Calculated properties

rev-vdW-DF2 run on reaction MoBr4(g) + N2H4(g) → Mo(s) + N2(g) + 4 HBr(g) (remark: this method missed its lab check, putting depositions too far uphill) finished: reaction energy from total electronic energies = 0.61 eV, ΔG_rxn (200 °C, each gas at 1 bar) = -1.71 eV, ΔG_rxn (300 °C, each gas at 1 bar) = -2.08 eV, ΔG_rxn (400 °C, each gas at 1 bar) = -2.46 eV
r2SCAN+rVV10//rev-vdW-DF2 run on reaction Ru(dmbd)(CO)3(g) + 3 CH3OH(g) → Ru(s) + dmbd(g) + 3/2 CO2(g) + 3 HCHO(g) + 3/2 CH4(g), dmbd: 2,3-dimethylbutadiene (remark: this method missed its lab check, putting depositions too far uphill) finished: reaction energy from total electronic energies = 1.35 eV, ΔG_rxn (200 °C, each gas at 1 bar) = -0.83 eV, ΔG_rxn (300 °C, each gas at 1 bar) = -1.21 eV, ΔG_rxn (400 °C, each gas at 1 bar) = -1.59 eV
optB88-vdW//rev-vdW-DF2 run on Ir deposition reaction IrH(PF3)4 (g) + 9/2 N2O (g) → Ir (s) + 4 POF3 (g) + 9/2 N2 (g) + 1/2 H2O (g) (remark: this method missed its lab check, putting depositions too far uphill) finished: reaction energy from total electronic energies = -11.89 eV, ΔG_rxn (200 °C, each gas at 1 bar) = -14.43 eV, ΔG_rxn (300 °C, each gas at 1 bar) = -14.92 eV, ΔG_rxn (400 °C, each gas at 1 bar) = -15.40 eV
r2SCAN+rVV10//rev-vdW-DF2 run on reaction Ni(dmap)2(g) + 2 SiH4(g) → NiSi2(s) + 2 CH3CHCHN(CH3)CH3(g) + 3 H2(g) + 2 H2O(g), dmap: 1-dimethylamino-2-propoxide (remark: this method missed its lab check, putting depositions too far uphill) finished: reaction energy from total electronic energies = -0.97 eV, ΔG_rxn (200 °C, each gas at 1 bar) = -4.14 eV, ΔG_rxn (300 °C, each gas at 1 bar) = -4.77 eV, ΔG_rxn (400 °C, each gas at 1 bar) = -5.41 eV